{"compound": "hexagonal GaP (gallium monophosphide)", "space_group": "P-6m2", "method": "DFT-LDA", "density of states within about 0.2 eV of the Fermi level [states/eV per atom]": 0.425, "mean Fermi velocity [10⁵ m/s]": 10.19}
{"compound": "PdHg2Zn", "space_group": "Pmm2", "method": "optB88-vdW", "density of states within about 0.2 eV of the Fermi level [states/eV per atom]": 0.378}
{"compound": "Co3Pd", "space_group": "Pmmm", "method": "GGA-PBEsol", "density of states within about 0.2 eV of the Fermi level [states/eV per atom]": 1.023, "mean Fermi velocity [10⁵ m/s]": 2.951, "spin polarisation near the Fermi level [%]": -72.18, "largest spin moment on one atom [μB]": 1.758}
{"compound": "tetragonal TaVSe5", "space_group": "I4mm", "method": "DFT-LDA", "density of states within about 0.2 eV of the Fermi level [states/eV per atom]": 0.667}
{"compound": "cubic TiNiAl2", "space_group": "Fm-3m", "method": "GGA-PBEsol", "density of states within about 0.2 eV of the Fermi level [states/eV per atom]": 1.064, "mean Fermi velocity [10⁵ m/s]": 2.013, "largest spin moment on one atom [μB]": 0.000}
{"compound": "trigonal TaNbN", "space_group": "P3m1", "method": "DFT-LDA", "density of states within about 0.2 eV of the Fermi level [states/eV per atom]": 0.398, "mean Fermi velocity [10⁵ m/s]": 6.261}
{"compound": "orthorhombic Pd2GeSi", "space_group": "Pmma", "method": "DFT-LDA", "density of states within about 0.2 eV of the Fermi level [states/eV per atom]": 0.249}
{"compound": "cubic Ta2MoOs", "space_group": "Fm-3m", "system": "+1.5% biaxial strain in the (001) plane", "method": "GGA-PBE", "density of states within about 0.2 eV of the Fermi level [states/eV per atom]": 0.273, "mean Fermi velocity [10⁵ m/s]": 5.023, "energy relative to the unstrained cell [meV/atom]": 12.21, "mean in-plane stress, positive in tension [GPa]": 7.923}
{"compound": "tetragonal Fe3CoNi2", "space_group": "P4/mmm", "system": "+2% biaxial strain in the (001) plane, other dimensions held", "method": "GGA-PBEsol", "density of states within about 0.2 eV of the Fermi level [states/eV per atom]": 0.906, "spin polarisation near the Fermi level [%]": -64.64, "largest spin moment on one atom [μB]": 2.773}
{"compound": "orthorhombic VZr3N4", "space_group": "Cmmm", "method": "r²SCAN", "density of states within about 0.2 eV of the Fermi level [states/eV per atom]": 0.474, "spin polarisation near the Fermi level [%]": 16.85, "largest spin moment on one atom [μB]": 0.122}
{"compound": "bcc wolfram", "method": "GGA-PBEsol", "density of states within about 0.2 eV of the Fermi level [states/eV per atom]": 0.455, "mean Fermi velocity [10⁵ m/s]": 8.165}
{"compound": "monoclinic CuBr2 (copper dibromide)", "space_group": "C2/m", "system": "-1.6% biaxial strain in the (001) plane", "method": "PBE+D3(BJ)", "density of states within about 0.2 eV of the Fermi level [states/eV per atom]": 0.648, "mean Fermi velocity [10⁵ m/s]": 3.613, "energy relative to the unstrained cell [meV/atom]": 2.326, "mean in-plane stress, positive in tension [GPa]": -0.946}